RhCp adsorbed on Si-terminated MnP-type RhSi(011) (axes b < a < c) precovered with 15.2 Si per nm², 1.58 nm² cell | rev-vdW-DF2 | smallest bond length between Rh of the adsorbate and Si of the surface 2.28 Å | longest intra-adsorbate Rh-C bond length 2.31 Å | longest intra-adsorbate C-C bond length 1.44 Å